Computed values

compound & system & functional & remark & Si 2p3/2 core-level binding energy (CLBE, from the surface's pre-adsorption vacuum level, aligned to one measured peak) [eV] & XPS chemical shift of Si 2p3/2 from the substrate component [eV] \\
\hline
bare Si(100) p(2×2) surface with tilted dimers & surface Si atom (bonded to 3 Si, and to O of the adsorbate; 0.4 Å below the adsorbate-free surface's top heavy atom) beside intact adsorbed HCOOH, surface concentration Γ = 0.85 nm⁻² & PBEsol ΔSCF on r2SCAN+rVV10 geometries & at best metastable, as a reacted form is lower & 104.87 & 0.53 \\